SrZnO2 (space group R-3m), at 12 GPa
functional: PET-OMAD-S (machine-learned potential)
frequency of the lowest Γ-point optical mode (negative values denote imaginary frequencies): 104.1 cm^-1